DFT results

Calculations on AlGa3P4 (P-43m) with LDA yield an energy of mixing from AlP and GaP in the F-43m structure of 2.145 meV/atom.

Calculations on Al3GaP4 (P-43m) with PET-OMat-S (machine-learned potential) yield an energy of mixing from AlP and GaP in the F-43m structure of 1.003 meV/atom.